DFT results

We ran r2SCAN+rVV10//rev-vdW-DF2 on CH3CH(CH3)OH(ads) → CH3CH(CH3)O(ads) + H(ads) on MeCp-covered Ru(0001) (1.9 MeCp/nm²) (A = 1.59 nm²) (remark: the same calculation in rev-vdW-DF2 missed its lab check on clean surfaces' barriers; any barrier to entering the layer is left out) and found that its apparent activation barrier, referenced to the gas-phase reactant is -0.32 eV.
We ran rev-vdW-DF2 on the reaction MoH2(EtCp)2* → MoH2(cyclo[C(CH2CH2)CHCHCHCH])(EtCp)* + H* on Mo(110) precovered with 9.1 CO per nm² (A = 1.75 nm²) (remark: this method missed its lab check on clean surfaces' barriers; the barrier may be far too high, as the path may not begin at the reactant's lowest pose) and found that its apparent activation barrier, referenced to the gas-phase reactant is -0.74 eV and its ΔΔE_TS (covered − clean, each vs. gas phase) is 3.33 eV.
When the reaction Ir(MeCp)(cod)* → Ir(cyclo[CCH2CH2CHCHCH2CH2CH])(MeCp)* + H* on Ir(211) precovered with 5.5 H per nm² (1.82 nm² cell, cod: 1,5-cyclooctadiene) is calculated with RPBE//rev-vdW-DF2 (remark: the barrier may be far too high, as the path may not begin at the reactant's lowest pose; any barrier to entering the layer is left out), the apparent activation barrier, referenced to the gas-phase reactant is 1.12 eV.